Computed values

Ba4P2O (Cmce), under biaxial strain of -1% in the (001) plane | r2SCAN meta-GGA (remark: without LO-TO splitting) | highest phonon wavenumber at q = 0 (without LO–TO splitting): 386 cm-1
CrIr5 (P-62m) | r2SCAN meta-GGA (remark: without LO-TO splitting) | highest phonon wavenumber at q = 0 (without LO–TO splitting): 240 cm-1